First-principles data

MgRh4Se8 in F-43m, (001) surface, 5.2 Å film
functional: DFT (LDA)
calculated E_g: 0.00 eV